Formula, Space group, Theory, Lowest zone-center optical phonon frequency (negative if imaginary) [cm-1]
trigonal InBSb2, "P3m1, no. 156", PBEsol, 25.81